crystal	space group	theory	remark	net magnetic moment μ [μB per atom]
FeCo2Al8	Immm, No. 71	r²SCAN	not the ground state	0.1